We ran DFT (PBEsol) on the band of the N-H stretch of weakly hydrogen-bonded NH bonded to two Si (one mode per cell) at the reacting site before the step N-HfCl3* + NH3 → N-HfCl2(NH2)* + HCl (earlier: HfCl4 binds at N-H and loses Cl as HCl) on β-Si3N4(0001) with 6.0 NH2 and 6.0 NH per nm² (1.5 nm² cell) and found that its mean length of the bonds involved in the stretch is 1.041 Å.

We ran DFT (PBEsol) on the (243) face of copper (Fm-3m) (unreconstructed, vicinal to (111)) (remark: not checked against measurements) and found that its workfunction is 4.60 eV. Experiment gives Cu (Fm-3m) a work function of 4.7 eV (photoelectric).

We ran r²SCAN+rVV10 on the reaction Ru(chd)(CO)3 → Ru(chd)(CO)2* + CO* (Ru(chd)(CO)3 = tricarbonyl(1,3-cyclohexadiene)ruthenium) at a full inhibitor layer of ethanol (bound by EtOH → C2H5O* + ½ H2; 5.7 per nm²) on clean Ru(0001) (1.57 nm² cell) (remark: not checked against measurements; the inhibitors move aside, over an unknown barrier; the top may be a constrained point on the way into the layer) and found that its ΔE_TS (vs. separated reactants) is 0.23 eV and its change in transition-state energy due to the inhibitor (inhibited − uninhibited, most favorable site on each) is 4.29 eV.

When the reaction [C4H10O3P]H* + Hf(NMe2)4 → [C4H10O3P]Hf(NMe2)3* + HNMe2 (Hf(NMe2)4 = tetrakis(dimethylamido)hafnium) at a full inhibitor layer of butylphosphonic acid (bound by BuPO3H2 + OH* → PC4H10O3* + H2O; 3.3 per nm²) on amorphous HfO₂ surface bearing 6.7 OH groups per nm² (1.19 nm² cell) is calculated with r²SCAN+rVV10 (remark: not checked against measurements; from a constrained structure, not a true saddle; one patch of a glass that a learned potential made; the top may be a constrained point on the way into the layer), the ΔE_TS (vs. separated reactants) is -0.52 eV.

We ran rev-vdW-DF2//r²SCAN+rVV10 on the reaction [C6H6N]* + Ru(tmm)(CO)3 → [C6H6N]Ru(tmm)(CO)2* + CO (Ru(tmm)(CO)3 = tricarbonyl(trimethylenemethane)ruthenium) at a full inhibitor layer of aniline (bound by aniline + OH* → C6H6N* + H2O; 2.3 per nm²), less one molecule per cell, on hydroxylated monoclinic ZrO2(-111), with 4.5 bridging OH per nm² (1.33 nm² cell) (remark: not checked against measurements) and found that its reaction energy from the separated reactants to the adsorbed products is 0.80 eV.

We ran LAK ΔSCF on r²SCAN geometries on an In atom (with a share of the trapped electrons; neighbours O at 2.09, 2.22, 2.28 and 2.34 Å; nearest metal In at 2.88 Å; 2.95 Å from the defect) at interstitial H (charge -1; as a hydroxyl; nearest metals Zn at 2.3 Å, Zn at 2.3 Å, Zn at 2.4 Å, Zn at 2.5 Å and Zn at 2.7 Å) in amorphous indium-zinc oxide (1:3 In:Zn) (remark: not checked against measurements; a learned potential made the glass; it may ionize in a larger cell; metals trap two of the electrons, and in HSE06 such forms are almost never as stable as charge +1; includes a lasting rearrangement of the glass; without the cell's charged background, about 0.2 eV higher per unit of positive charge) and found that its ΔE_B(In 3d) with respect to the pristine-film In average is -0.28 eV.

When the reaction O-Ta(NMe2)4* + H → O-Ta(NMe2)3* + HNMe2 (ligand's removal by a hydrogen atom; following O-H* + Ta(NMe2)5 → O-Ta(NMe2)4* + HNMe2; the grafted Ta is bonded to one O of the surface) on low-cristobalite SiO₂(101) with 4.9 single silanol groups per square nanometre (1.63 nm² cell) is calculated with rev-vdW-DF2//r²SCAN+rVV10 (remark: not checked against measurements; other bonds change too), the ΔE_rxn from the separated reactants to the separated products is -1.02 eV, the product-complex energy relative to the separated reactants (products adsorbed, not yet desorbed) is -1.78 eV and the energy required to desorb the gaseous product is 0.76 eV.

When a Si dangling bond (backed by two N and one O) near the interface of Si2N2O on Si(001) (3.4 Å into the amorphous Si2N2O from interface 2, total charge 0, reaction: Si-H + NH3 → Si-NH2 + H2) is calculated with HSE06 hybrid DFT (remark: one path at one site in one model; the bonds that change differ from those named; not checked against measurements), the IS energy vs. isolated neutral passivated site + NH₃(g) is 0.72 eV, the transition state (TS) energy with the non-interacting neutral passivated defect and NH₃ gas molecule as the reference is 3.21 eV and the E_final − [E(isolated neutral passivated site) + E(NH₃, gas)] is 2.22 eV.

When the gas-phase ligand-exchange reaction HfF₄ + Al(C₂H₅)₃ → Hf(C₂H₅)F₃ + Al(C₂H₅)₂F is calculated with PBE0-D3(BJ)//ωB97X-D3(BJ) (remark: not checked against measurements), the reaction enthalpy ΔH_r (298 K) is 12.6 kJ/mol.

When Hf(OiPr)4 adsorbed on bare Mo(110) (coverage 0.65 per nm², intact) is calculated with vdW-DF2, the length of the shortest adsorbate-to-surface Hf-Mo bond is 2.95 Å.

We ran r²SCAN molecular dynamics on one impact of a neutral 25 eV Ar atom on bare Si(100), with buckled dimers (p(2×2)) (incident along the normal, on a line that passes 1.79 Å from Si at the top and 0.84 Å from Si 1.4 Å below the top, slab at 0 K, depths below the host's highest atom, negative above it) (remark: one trajectory, not a mean) and found that its E_k(slab) after 36.9 fs is 3.33 eV, its E_k(slab) after 40.2 fs is 4.78 eV, its E_k(slab) after 78.7 fs is 10.98 eV, its E_k(slab) after 180.7 fs is 6.50 eV, its E_k(slab) after 297.7 fs is 7.41 eV and its E_k(slab) after 378.7 fs is 9.00 eV.

We ran HSE06 on r²SCAN+rVV10 geometries on P-doped 2H-WSe₂ (P63/mmc, 6.25% of Se sites substituted, 2.0×10²¹ cm⁻³) (bulk layered crystal, periodic array of neutral dopants, at the undoped r2SCAN+rVV10 lattice, no spin-orbit coupling) (remark: not checked against measurements; the sampled k-points may miss some valleys) and found that its E_V − E_F (undoped host with the same number of holes in jellium) is 0.478 eV.

We ran HSE06 hybrid DFT on a H interstitial defect next to a Hf-site vacancy in hafnon (hafnium silicate) (charge 0, spin 1/2, about C1 symmetry, nucleus: Si with 4 O at 1.60 to 1.70 Å, 1.7 Å from the atom with the most spin) (remark: this charge is never the stable one; the isotropic part lacks core polarization) and found that its ²⁹Si principal hyperfine coupling constant (smallest in magnitude) is 30.5 MHz, its middle principal silicon-29 HFC value by magnitude is 33.1 MHz and its largest-magnitude principal component of A(²⁹Si) is 34.0 MHz.

We ran DFT (PBEsol) on In₄Li₅ (P-3m1) (r2SCAN structure) and found that its ballistic conductance per unit area across the (0001) plane is 0.319 ×10¹⁵ S/m², its ballistic conductance per unit area across the (10-10) plane is 0.317 ×10¹⁵ S/m², its ballistic conductance per unit area across the (11-20) plane is 0.320 ×10¹⁵ S/m² and its ballistic conductance per unit area across the (10-11) plane is 0.315 ×10¹⁵ S/m².

We ran B2GP-PLYP-D3(BJ)//ωB97X-D3(BJ) on the capture of a free electron by vapor-phase HfCl₃(OSiH₃) with dissociation to HfCl₃⁻ + SiH₃O (remark: not checked against measurements) and found that its thermochemical reaction threshold ΔE(0 K) is 4.92 eV.

We ran HSE06 hybrid DFT on F interstitial in an amorphous In-Ga mixed oxide (In:Ga = 1:5 by moles of metal) (at a site where it rests at charge -1 as a fluoride ion, with F bonded to In at 2.15 Å, In at 2.30 Å, Fermi level at the conduction band minimum, against ½F2) (remark: a learned potential made the glass; not checked against measurements; one site in one model) and found that its energy required to form the defect in charge state -1 is -2.92 eV.

We ran PBE0-D3(BJ)//ωB97X-D3(BJ) on the gas-phase ion-pair formation e⁻ + SiH2(NsBu2) → SiH2⁻ + NsBu2⁺ (rearranged) + e⁻ (remark: not checked against measurements) and found that its thermochemical reaction threshold ΔE(0 K) is 6.27 eV.

When an In atom (bonded to 6 O; 2.53 Å from the defect) at interstitial H (charge -1; as H on metal; nearest metals Ga at 1.6 Å, In at 2.5 Å, In at 2.5 Å, Zn at 2.6 Å and Ga at 2.6 Å) in amorphous InGaZnO₄ with a low mass density of 5.53 g cm⁻³ is calculated with r2SCAN meta-GGA (remark: not checked against measurements; a learned potential made the glass; usually not the lowest form at this charge; without the cell's charged background, about 0.2 eV higher per unit of positive charge; with the core hole its sign may differ), the initial-state In 1s binding energy relative to the average for indium in the defect-free film is 0.21 eV and the change in the atom's initial-state In 1s binding energy on introducing the defect is 0.03 eV.

When Cl on Sb's site in free-standing monolayer antimonene (buckled honeycomb) is calculated with HSE06 hybrid DFT (remark: the same atoms are lower as another defect; such sites, shapes and spins missed their lab check), the M_tot (spin only, q = +1) is 1 μB, the shortest Cl–Sb bond length, charge state +1 is 2.62 Å, the q_Bader(Cl), charge state +1 is -0.59 e, the M_tot (spin only, q = 0) is 0.0 μB, the shortest Cl–Sb bond length, charge state 0 is 2.40 Å and the q_Bader(Cl), charge state 0 is -0.61 e.

We ran HSE06 on r²SCAN+rVV10 geometries on a rutile-based superlattice of TiO₂ and ZrO₂ layered parallel to the (110) plane (1 and 3 cation planes in turn, stress-free, space group Pm) (remark: not checked against measurements) and found that its computed E_g is 4.23 eV.

When gaseous GeH2Cl2 (name: dichlorogermane) is calculated with binary-encounter-Bethe (BEB) theory on Hartree-Fock orbitals with an ωB97M-V threshold (remark: not checked against measurements), the electron energy at which the ionization cross section peaks is 68 eV.

When the (31-42)-twin boundary in WC-prototype TaN is calculated with r2SCAN meta-GGA (remark: not checked against measurements), the perfect-crystal cleavage energy for the planes of the boundary is 6.74 J/m2.

When direct dissociation of CF* to adsorbed C and adsorbed F over Co(0001) is calculated with rev-vdW-DF2 (remark: this method missed its lab check), the activation barrier relative to the adsorbed reactant is 1.23 eV.

When the Si-Si bond-breaking attack of HF₂⁻(aq) on the Si(SiH₃)(OH)F-SiH₃ cluster model of silicon (3 further explicit waters, etchant at 1 mol/L, associative path) is calculated with B3LYP-D4/C-PCM (remark: this method missed its lab check), the Gibbs energy change at 25 °C on going from the structure at the foot of the ωB97M-V barrier to the one at its top is 75.5 kJ/mol.

We ran LAK + defect scattering theory on interstitial Re in ReAl₆ (Cmcm) (remark: not checked against measurements; only the initial slope, as a whole at.% may add far less; a host atom left its site as it relaxed; may depend on the cell's size; another form has nearly the same energy) and found that its orientationally averaged specific residual resistivity (dilute limit) is 117 μΩ cm per at.%.

We ran ωB97M-V//ωB97X-D3(BJ) on the gas-phase reaction Rh(Me-amd)(CO)₂ + HCl → RhH(Me-amd)Cl(CO)₂ (Me-amd: N,N'-dimethylacetamidinate) (remark: this method missed its lab check on activation energies) and found that its enthalpy of activation at 298 K (singlet pathway, from separated reactants) is 67.6 kJ/mol.

We ran r2SCAN meta-GGA on interstitial H in alpha-Al2O3 (R-3c) (charge +1) (remark: such values missed their lab check) and found that its oxygen 1s initial-state core-level shift (CLS) in binding energy with respect to the pristine crystal, for the one atom with the highest value among 3 inequivalent types 2.6 Å from the center of the defect is 0.60 eV, its ΔE_B(O 1s) w.r.t. perfect bulk (initial-state approx., 1 atom, 2.9 Å from defect center) is 0.33 eV, its oxygen 1s initial-state core-level shift (CLS) in binding energy with respect to the pristine crystal, for the one atom with the lower value among 2 inequivalent types 3.2 Å from the center of the defect is 0.50 eV, its O 1s BE shift vs. defect-free bulk in the initial-state approximation (single atom 3.2 Å from the defect centre, higher-valued of 2 environments at this distance) is 0.63 eV and its ΔE_B(O 1s) w.r.t. perfect bulk (initial-state approx., 1 atom, 3.7 Å from defect center) is 0.52 eV.

We ran RPBE//r²SCAN+rVV10 on the reaction PH3(g) + H* → PH2* + H2(g) (exchange with a surface group; the two bonds swap partners) at a surface Sn atom next to Ge on H-passivated Ge(001)-(2×1) (2.56 nm² cell) (remark: not checked against measurements) and found that its adsorption energy of the reactant before it reacts (negative values mean binding) is 0.11 eV, its ΔE_rxn from the separated reactants to the separated products is -0.29 eV, its product-complex energy relative to the separated reactants (products adsorbed, not yet desorbed) is -0.24 eV and its energy required to desorb the gaseous product is -0.05 eV.

We ran PBE0-D3(BJ)//ωB97X-D3(BJ) on the gas-phase protolysis Pt(CH3)2(cod) + N2H4 → Pt(NH2NH)(CH3)(cod) + CH4 (cod: 1,5-cyclooctadiene) (remark: the same calculation in ωB97M-V missed its lab check on activation energies) and found that its enthalpy of activation at 298 K (singlet pathway, from separated reactants) is 134.5 kJ/mol.

When the aqueous oxidation of the In-As bond of InCl2(H2O)-AsH2 (a cluster model of InAs) by Br2 (3 further explicit waters, etchant at 1 mol/L, one-step oxidation) is calculated with ωB97M-V/C-PCM//B3LYP-D4 (remark: this method missed its lab check; no saddle was found, so a constrained structure stands in for it; in ωB97M-V/SMD it lies below a neighboring minimum, so is no barrier from that side; includes the metal's uptake of water; the metal may hold too few waters), the ΔG‡ relative to separated reactants (In-Br and As-Br forming, In-As and Br-Br breaking, 25 °C) is 13.0 kJ/mol.

We ran rev-vdW-DF2 on AlCp adsorbed on Al-terminated θ-CuAl2(001) (remark: this method missed its lab check) and found that its formation energy (against AlCp(g)) is -1.29 eV and its formation energy E_f with respect to solid aluminum and gaseous CH₄ and H₂ is 5.43 eV.

We ran r²SCAN ΔSCF on r²SCAN+rVV10 geometries on an N atom (bonded to H and 2 C, and to Al of the surface) of intact adsorbed HNMe2 on pristine NiAl(110) (coverage 1.08 per nm²) (remark: not checked against measurements) and found that its core-level N 1s binding-energy shift (relative to N bonded to H and 2 C in gaseous HNMe2, after adding the adsorbate-free surface's work function) is 0.29 eV, its initial-state part of the N 1s shift (relative to N bonded to H and 2 C in gaseous HNMe2, after adding the adsorbate-free surface's work function) is 3.01 eV and its final-state (screening) part of the N 1s shift (relative to N bonded to H and 2 C in gaseous HNMe2, after adding the adsorbate-free surface's work function) is -2.72 eV.